According to r2SCAN+U, La16CuNi7O32 (space group P-1, #2) has a bulk modulus B0 of 138 GPa.

According to hybrid DFT (HSE06), Ca2YAgTe4 (space group I4/mmm, #139) has a computed smallest direct band-gap energy Eg,dir of 2.07 eV.

At the DFT (r2SCAN) level, La2Fe14B (space group P4_2/mnm, #136) shows a modulus of rigidity of 60 GPa and a Young's modulus of 155 GPa.

At the DFT (r2SCAN) level, TlZr3N5 (space group Cmcm, #63) shows a formation energy of -1.11 eV per atom.

According to DFT (r2SCAN), the neutral nitrogen vacancy in Be3TaN3 (space group P-6m2, #187) has a ΔM_tot per vacancy of 1 μ_B.

At the DFT (r2SCAN) level, BiNb3O9 (space group P2_1, #4) (spin polarization neglected) shows a crystal density of 6.17 g/cc and a cohesive energy of the solid of 6.24 eV per atom.

At the revTPSS level, Mg3Pt3Au2B (space group P-62m, #189) shows a net spin moment of 0.00 μ_B/atom.

According to r2SCAN+rVV10, a NaSbSe2(10-11) slab (space group R-3m, #166) has a specific surface energy of 0.39 J/m^2.

At the revTPSS level, W2Cr3Ga (space group P-3m1) shows a formation energy of 0.01 eV per atom.

At the HSE06+D3 level, Cs4MgGa2As4 (space group I222) shows an atomic volume of 29.8 Å^3/atom.

At the DFT (r2SCAN) level, Sc9GaN9 (space group P4/mmm, #123) shows a bulk modulus B0 of 179 GPa.

According to r2SCAN+U, EuMg3Mo6O16 (space group Pm, #6) has a crystal density of 5.74 g/cc and an energy above the convex hull of competing phases of 124 meV per atom.

According to DFT (r2SCAN), the (001) surface of Hf4AsN4Te (space group Pmmm) has a specific surface energy of 0.63 J/m^2.

According to DFT (r2SCAN), BiIn2O3F3 (space group P-1, #2) has a net spin moment of 0.00 μ_B/atom.

At the a learned potential, on a structure that the potential relaxed and DFT didn't level, Zr3Bi2I2 (space group R-3m) shows a mean atomic volume of the structure optimised with a machine-learned potential and not with DFT of 27.74 Å^3/atom, an energy of formation ΔEf from a machine-learned interatomic potential at the geometry optimized with that potential rather than DFT of -0.617 eV per atom and a ML-potential decomposition energy (negative if stable, structure relaxed by the potential and not by DFT) of 118 meV per atom.

According to DFT-PBEsol, Sc3Co4Sn (space group R-3m) (remark: the magnetic order is undecided) has a maximum local magnetic moment of 0.42 μ_B, a magnetisation μ0M of 0.10 T, a modulus of the electron spin polarization P(EF) of 92 % and an E(lowest non-FM order) − E(FM) of 2 meV per magnetic atom.